Calculated properties

Crystal & Space group & System & Functional & Remark & Result \\
\hline
otherwise clean (10-10) surface of β-Si$_{3}$N$_{4}$ at an adsorbed HF coverage of 4.5 nm⁻² & - & removal of one surface atom as NH3(g), 1.32 nm² cell & HSE06//r2SCAN+rVV10 & not checked against measurements; a rebuilt layer, which a real surface needn't reach; an upper bound & ΔE$_{removal}$ at the most favorable site found, with any ligands drawn from the surface 6.77 eV \\
F⁻-induced Si–N bond scission in Si(NHSiH$_{3}$)$_{2}$(NH$_{2}$)-NH$_{2}$ (a cluster representing silicon nitride) in water & - & 3 further explicit waters, etchant at 1 mol/L, associative path & PBE0-D3(BJ)/SMD//B3LYP-D4 & this method missed its lab check; the change with temperature is unreliable; ωB97M-V's Si-N barriers are far below those from measured etch rates & log10 of the Eyring rate constant per bond (s⁻¹) at 80 °C and 1 M etchant 2.2 \\
amorphous GaZnO_x (Ga/Zn = 5/1) & - & Ga atom (neighbours O at 1.90, 1.92, 1.95, 1.96 and 2.09 Å; nearest metal Ga at 2.80 Å; 2.12 Å from the defect) at an O vacancy (charge +1; the missing O was bonded to 3 Ga and 1 Zn; nearest metals Ga at 1.7 Å, Ga at 2.1 Å, Ga at 2.1 Å, Zn at 2.7 Å and Ga at 3.5 Å) & HSE06 on r2SCAN geometries & a learned potential made the glass; this form is never the stable one in HSE06 & atomic s spin population ρ$_{s}$ in the PAW sphere 0.002 electrons; p-projected spin density integrated over the atomic PAW sphere 0.006 electrons; local d spin magnetization in the PAW sphere 0.005 electrons \\
amorphous multicomponent oxide with In, Ga and Zn cations in a mole ratio of 1:3:6 & - & Zn atom (bonded to 4 O; 3.63 Å from the defect) at interstitial H (charge -1; as H on metal; nearest metals Ga at 1.6 Å, Ga at 2.3 Å, Zn at 2.6 Å, Zn at 3.1 Å and Zn at 3.3 Å) & LAK on r2SCAN geometries & such values missed their lab check; a learned potential made the glass; usually not the lowest form at this charge & ⁶⁷Zn quadrupolar coupling constant C_Q -16.9 MHz \\
tetragonal V$_{3}$B$_{2}$ (vanadium boride) & No. 127 & r2SCAN structure & PBEsol + Boltzmann transport with a constant mean free path & the same calculation in r2SCAN missed its lab check & ordinary low-field Hall coefficient R$_{H}$ for B ∥ a at 295 K (negative for electrons) 2.79 ×10⁻¹⁰ m³/C; low-field ordinary Hall coefficient R$_{H}$ at 295 K for B ∥ c 2.02 ×10⁻¹⁰ m³/C; direction-averaged ordinary low-field Hall coefficient R$_{H}$ at 295 K (negative for electrons) 2.53 ×10⁻¹⁰ m³/C \\
amorphous HfO$_{2}$ with 6.7×10¹⁴ OH/cm² & - & reaction AlMe3 → AlMe2* + Me* (AlMe3 = trimethylaluminium), 1.19 nm² cell, gas at 10 Pa & transition-state theory on rev-vdW-DF2//r2SCAN+rVV10 & this method missed its lab check on sticking probabilities; one patch of a glass that a learned potential made; with estimated vibrations & log10[k(250 °C)/s⁻¹] for the adsorbed precursor state reacting 7.2 \\
Ge(100)-(2×1) with one Cl on each dimer atom and adsorbed AlCl3 & - & intact molecule, surface coverage 0.78 nm^-2 & r2SCAN+rVV10 & - & shortest adsorbate–surface Al–Cl distance 2.53 Å; largest change in Al-Cl bond length on adsorption 0.073 Å \\
an isolated pair of neutral He and Bi atoms & - & lowest electronic state found, positive if the Bi end is positive & scalar-relativistic r2SCAN & - & dipole at 0.1 Å internuclear separation -0.09 D; dipole at 0.125 Å internuclear separation -0.07 D; dipole at 0.15 Å internuclear separation -0.08 D; dipole at 0.2 Å internuclear separation -0.14 D; dipole at 0.25 Å internuclear separation -0.26 D; dipole at 0.3 Å internuclear separation -0.36 D \\